crystal & method & remark & substitutional zinc energy relative to the most stable zinc state there [eV] & energy of the Zn_Ru–v_Ru pair above the most favourable Zn configuration there [eV] \\
\hline
Zn diffusion in bulk Ru & RPBE & the same calculation in r2SCAN missed its lab check & 0.00 & 2.39 \\